Formula; Space group; Theory; Formation energy from the elements [eV per atom]
Mg3Y3Rh2Zn; #189; DFT-r2SCAN; -0.53
Ga2Al2BP5; #8; DFT-PBEsol; -0.37